DFT results

Compound & Symmetry & Functional & Formation enthalpy [eV per atom] \\
\hline
Cs2K2ZnBi2 & R-3m & r2SCAN+rVV10 & -0.48 \\